Within GGA-PBEsol, cubic perovskite barium zirconate (applied [110]–[001] shear of +4.5%) is found to have an E(ε) − E(0) of 7.894 meV/atom and a τ of 3.849 GPa. Within DFT-LDA, Mg4 Sc1 Sr1 [F-43m] (+2.4% [110] uniaxial strain) is found to have a N(E) within ~0.2 eV of E$_{F}$ of 0.936 states/eV per atom.